Crystal & Symmetry & Method & Result \\
\hline
TiW₃ & Fm3̄m & GGA-PBE & theoretical density 15.56 g/cm³; energy above the lowest-energy combination of other phases 8 meV atom⁻¹; cohesive energy per atom 7.68 eV atom⁻¹; D(EF) 0.83 per eV per atom \\
ScOBr & Pmmn & r²SCAN & high-frequency dielectric constant 3.82 \\